{"compound": "Zn5CaBa4", "space_group": "P4/mmm", "method": "r2SCAN meta-GGA", "bare conduction-electron plasma energy Ep [eV]": 4.10, "lowest of the three principal unscreened plasma energies [eV]": 3.28, "lowest bulk plasmon energy [eV]": 8.69, "plasmonic quality factor −ε1/ε2 at 633 nm": 0.42, "total solar absorptance of an opaque surface [%]": 34, "light transmittance τv of a 10 nm layer [%]": 37}
{"compound": "Pt10YBa", "space_group": "Pmmm", "method": "r2SCAN meta-GGA", "bare conduction-electron plasma energy Ep [eV]": 4.71, "lowest of the three principal unscreened plasma energies [eV]": 4.05, "lowest bulk plasmon energy [eV]": 22.79, "plasmonic quality factor −ε1/ε2 at 633 nm": 0.39, "total solar absorptance of an opaque surface [%]": 34, "light transmittance τv of a 10 nm layer [%]": 21}
{"compound": "Pd2VNb", "space_group": "P4/mmm", "method": "r2SCAN meta-GGA", "bare conduction-electron plasma energy Ep [eV]": 4.23, "lowest bulk plasmon energy [eV]": 11.52, "plasmonic quality factor −ε1/ε2 at 633 nm": 0.30, "total solar absorptance of an opaque surface [%]": 34, "light transmittance τv of a 10 nm layer [%]": 19, "average interband dielectric loss factor ε″ over the 800–2500 nm band": 55}
{"compound": "Ru5WHf2B2", "space_group": "P4/mbm", "method": "r2SCAN meta-GGA", "bare conduction-electron plasma energy Ep [eV]": 2.10, "lowest of the three principal unscreened plasma energies [eV]": 2.00, "lowest bulk plasmon energy [eV]": 22.68, "onset of interband transitions [eV]": 0.50, "total solar absorptance of an opaque surface [%]": 45, "light transmittance τv of a 10 nm layer [%]": 13}
{"compound": "Ni4TmB", "space_group": "P6/mmm", "method": "r2SCAN meta-GGA", "bare conduction-electron plasma energy Ep [eV]": 3.77, "lowest of the three principal unscreened plasma energies [eV]": 2.97, "lowest bulk plasmon energy [eV]": 14.99, "plasmonic quality factor −ε1/ε2 at 633 nm": 0.20, "total solar absorptance of an opaque surface [%]": 36, "light transmittance τv of a 10 nm layer [%]": 20}
{"compound": "Sn2ZnTm", "space_group": "P4/nmm", "method": "r2SCAN meta-GGA", "bare conduction-electron plasma energy Ep [eV]": 5.45, "lowest of the three principal unscreened plasma energies [eV]": 4.24, "lowest bulk plasmon energy [eV]": 14.21, "total solar absorptance of an opaque surface [%]": 38, "light transmittance τv of a 10 nm layer [%]": 16, "width of the energy range where the principal components of Re ε differ in sign [eV]": 0.00}
{"compound": "Al8Sc3La", "space_group": "P3m1", "method": "r2SCAN meta-GGA", "bare conduction-electron plasma energy Ep [eV]": 3.41, "lowest of the three principal unscreened plasma energies [eV]": 3.30, "lowest bulk plasmon energy [eV]": 14.33, "plasmonic quality factor −ε1/ε2 at 633 nm": 0.06, "total solar absorptance of an opaque surface [%]": 39, "light transmittance τv of a 10 nm layer [%]": 17}
{"compound": "MnFeAl2", "space_group": "I4/mmm", "method": "r2SCAN meta-GGA", "bare conduction-electron plasma energy Ep [eV]": 3.11, "lowest bulk plasmon energy [eV]": 17.79, "total solar absorptance of an opaque surface [%]": 44, "light transmittance τv of a 10 nm layer [%]": 22, "width of the energy range where the principal components of Re ε differ in sign [eV]": 0.00, "average interband dielectric loss factor ε″ over the 800–2500 nm band": 36}
{"compound": "GaPtPd6", "space_group": "P4/mmm", "method": "r2SCAN meta-GGA", "bare conduction-electron plasma energy Ep [eV]": 4.71, "lowest of the three principal unscreened plasma energies [eV]": 3.91, "lowest bulk plasmon energy [eV]": 22.84, "plasmonic quality factor −ε1/ε2 at 633 nm": 0.74, "total solar absorptance of an opaque surface [%]": 30, "light transmittance τv of a 10 nm layer [%]": 24}
{"compound": "perovskite-type Rh3YB", "method": "r2SCAN meta-GGA", "bare conduction-electron plasma energy Ep [eV]": 3.60, "lowest bulk plasmon energy [eV]": 13.83, "total solar absorptance of an opaque surface [%]": 47, "light transmittance τv of a 10 nm layer [%]": 15, "average interband dielectric loss factor ε″ over the 800–2500 nm band": 15}
{"compound": "Rh2MgGe2", "space_group": "P21/m", "method": "r2SCAN meta-GGA", "bare conduction-electron plasma energy Ep [eV]": 3.55, "lowest of the three principal unscreened plasma energies [eV]": 2.89, "lowest bulk plasmon energy [eV]": 18.47, "total solar absorptance of an opaque surface [%]": 52, "light transmittance τv of a 10 nm layer [%]": 31, "width of the energy range where the principal components of Re ε differ in sign [eV]": 0.00}
{"compound": "Zn3Ru", "space_group": "Pm-3m", "method": "r2SCAN meta-GGA", "bare conduction-electron plasma energy Ep [eV]": 4.86, "lowest bulk plasmon energy [eV]": 15.28, "total solar absorptance of an opaque surface [%]": 48, "light transmittance τv of a 10 nm layer [%]": 41, "average interband dielectric loss factor ε″ over the 800–2500 nm band": 24}
{"compound": "InZn5Ba5", "space_group": "P-6m2", "method": "r2SCAN meta-GGA", "bare conduction-electron plasma energy Ep [eV]": 2.46, "lowest of the three principal unscreened plasma energies [eV]": 1.45, "lowest bulk plasmon energy [eV]": 9.02, "plasmonic quality factor −ε1/ε2 at 633 nm": 0.43, "total solar absorptance of an opaque surface [%]": 43, "light transmittance τv of a 10 nm layer [%]": 41}
{"compound": "PtAu2", "space_group": "R-3m", "method": "r2SCAN meta-GGA", "bare conduction-electron plasma energy Ep [eV]": 7.00, "lowest of the three principal unscreened plasma energies [eV]": 6.43, "lowest bulk plasmon energy [eV]": 22.88, "plasmonic quality factor −ε1/ε2 at 633 nm": 0.65, "total solar absorptance of an opaque surface [%]": 30, "light transmittance τv of a 10 nm layer [%]": 27}
{"compound": "Mg3Ag7In2", "space_group": "I4/mmm", "method": "r2SCAN meta-GGA", "bare conduction-electron plasma energy Ep [eV]": 7.55, "lowest of the three principal unscreened plasma energies [eV]": 7.02, "lowest bulk plasmon energy [eV]": 7.98, "plasmonic quality factor −ε1/ε2 at 633 nm": 0.11, "total solar absorptance of an opaque surface [%]": 24, "light transmittance τv of a 10 nm layer [%]": 22}
{"compound": "ReTmSr2O6", "space_group": "Fm-3m", "method": "r2SCAN meta-GGA", "bare conduction-electron plasma energy Ep [eV]": 2.05, "lowest bulk plasmon energy [eV]": 1.05, "photon-energy span of the clear window above the plasmon [eV]": 2.65, "total solar absorptance of an opaque surface [%]": 81, "light transmittance τv of a 10 nm layer [%]": 97, "average interband dielectric loss factor ε″ over the 800–2500 nm band": 0.19}
{"compound": "Zn3AgCa2Ge4", "space_group": "P-4m2", "method": "r2SCAN meta-GGA", "bare conduction-electron plasma energy Ep [eV]": 4.48, "lowest of the three principal unscreened plasma energies [eV]": 2.49, "lowest bulk plasmon energy [eV]": 13.75, "total solar absorptance of an opaque surface [%]": 41, "light transmittance τv of a 10 nm layer [%]": 25, "width of the energy range where the principal components of Re ε differ in sign [eV]": 0.34}
{"compound": "VTaB", "space_group": "Pnma", "method": "r2SCAN meta-GGA", "bare conduction-electron plasma energy Ep [eV]": 3.49, "lowest of the three principal unscreened plasma energies [eV]": 2.86, "lowest bulk plasmon energy [eV]": 22.48, "total solar absorptance of an opaque surface [%]": 43, "light transmittance τv of a 10 nm layer [%]": 21, "width of the energy range where the principal components of Re ε differ in sign [eV]": 0.00}
{"compound": "Heusler Zn2AuCu", "space_group": "Fm-3m", "method": "r2SCAN meta-GGA", "bare conduction-electron plasma energy Ep [eV]": 9.39, "lowest bulk plasmon energy [eV]": 13.02, "plasmonic quality factor −ε1/ε2 at 633 nm": 7.5, "total solar absorptance of an opaque surface [%]": 18, "light transmittance τv of a 10 nm layer [%]": 59, "average interband dielectric loss factor ε″ over the 800–2500 nm band": 10}
{"compound": "IrRh5Zr6", "space_group": "Immm", "method": "r2SCAN meta-GGA", "bare conduction-electron plasma energy Ep [eV]": 4.58, "lowest of the three principal unscreened plasma energies [eV]": 4.00, "lowest bulk plasmon energy [eV]": 11.53, "plasmonic quality factor −ε1/ε2 at 633 nm": 0.29, "total solar absorptance of an opaque surface [%]": 39, "light transmittance τv of a 10 nm layer [%]": 41}
{"compound": "Ga2Co2CaB", "space_group": "P4/mmm", "method": "r2SCAN meta-GGA", "bare conduction-electron plasma energy Ep [eV]": 3.18, "lowest of the three principal unscreened plasma energies [eV]": 1.54, "lowest bulk plasmon energy [eV]": 14.91, "total solar absorptance of an opaque surface [%]": 51, "light transmittance τv of a 10 nm layer [%]": 43, "width of the energy range where the principal components of Re ε differ in sign [eV]": 0.00}
{"compound": "Cu2Ni5W", "space_group": "I4/mmm", "method": "r2SCAN meta-GGA", "bare conduction-electron plasma energy Ep [eV]": 3.38, "plasmonic quality factor −ε1/ε2 at 633 nm": 0.25, "total solar absorptance of an opaque surface [%]": 34, "light transmittance τv of a 10 nm layer [%]": 12, "width of the energy range where the principal components of Re ε differ in sign [eV]": 0.00, "average interband dielectric loss factor ε″ over the 800–2500 nm band": 54}
{"compound": "Sc2GaN", "space_group": "R-3m", "method": "r2SCAN meta-GGA", "bare conduction-electron plasma energy Ep [eV]": 4.58, "lowest of the three principal unscreened plasma energies [eV]": 3.56, "lowest bulk plasmon energy [eV]": 13.73, "total solar absorptance of an opaque surface [%]": 51, "light transmittance τv of a 10 nm layer [%]": 32, "width of the energy range where the principal components of Re ε differ in sign [eV]": 0.00}
{"compound": "CuPtScY", "space_group": "Amm2", "method": "r2SCAN meta-GGA", "bare conduction-electron plasma energy Ep [eV]": 3.84, "lowest of the three principal unscreened plasma energies [eV]": 3.13, "lowest bulk plasmon energy [eV]": 12.06, "plasmonic quality factor −ε1/ε2 at 633 nm": 0.40, "total solar absorptance of an opaque surface [%]": 39, "light transmittance τv of a 10 nm layer [%]": 36}